Calculated properties

IrKO2 (P63/mmc) was studied in PET-OMAD-S (machine-learned potential), where its lowest q = 0 optical phonon frequency ν_opt (minus sign if imaginary) equals 49.20 cm-1, its average κ_L at room temperature equals 30.52 W/(m K), its basal-plane (⊥ c) lattice thermal conductivity at room temperature equals 43.81 W/(m K), its c-axis lattice thermal conductivity at room temperature equals 3.956 W/(m K) and its direction-averaged lattice contribution to the thermal conductivity at room temperature with every element isotopically pure equals 31.64 W/(m K). C2SiTi2W (P-6m2) was studied in PET-MAD-S 1.6 (machine-learned potential), where its lowest q = 0 optical phonon frequency ν_opt (minus sign if imaginary) equals 61.48 cm-1. CdCu2S2Se2Si (Fmm2) (2 GPa) was studied in DFT-r2SCAN, where its lowest q = 0 optical phonon frequency ν_opt (minus sign if imaginary) equals 47.37 cm-1. TiVC2 (R3m) was studied in DFT-PBEsol, where its lowest q = 0 optical phonon frequency ν_opt (minus sign if imaginary) equals 247.4 cm-1. Within DFT-r2SCAN, AsBiSb2Sn2Zn2 (C2) is found to have a lowest q = 0 optical phonon frequency ν_opt (minus sign if imaginary) of 44.90 cm-1. CdTe5Zn4 (P3m1) ((0001) in-plane biaxial strain of +1%) was studied in DFT-PBEsol, where its lowest q = 0 optical phonon frequency ν_opt (minus sign if imaginary) equals 15.31 cm-1. Ag3NPd (Pm-3m) was studied in SevenNet-l3i5 (machine-learned potential), where its lowest q = 0 optical phonon frequency ν_opt (minus sign if imaginary) equals 93.45 cm-1. Within HISS, AgBrCl3Ga (P1) (under uniaxial strain of +1% in the [100] direction) is found to have a lowest q = 0 optical phonon frequency ν_opt (minus sign if imaginary) of 23.83 cm-1. Within DFT-r2SCAN, wurtzite HgS is found to have a lowest q = 0 optical phonon frequency ν_opt (minus sign if imaginary) of 21.93 cm-1. Within DFT-r2SCAN, Cu2S3Si (Cmc21) is found to have a lowest q = 0 optical phonon frequency ν_opt (minus sign if imaginary) of 68.89 cm-1, a direction-averaged optical dielectric constant of 7.817 and a polarization-averaged long-wavelength refractive index of 2.796. Within r2SCAN+rVV10, GaInTe2 (P3m1) is found to have a lowest q = 0 optical phonon frequency ν_opt (minus sign if imaginary) of 17.03 cm-1. ZrRu2Sb (P4/mmm) was studied in DFT-PBEsol, where its lowest q = 0 optical phonon frequency ν_opt (minus sign if imaginary) equals 115.8 cm-1, its basal-plane resistivity due to electron-phonon scattering at room temperature equals 81.65 μΩ cm, its 300 K lattice-scattering resistivity along c equals 28.17 μΩ cm, its electron-phonon coupling parameter equals 0.468 and its electronic mean free path at room temperature equals 4.234 nm.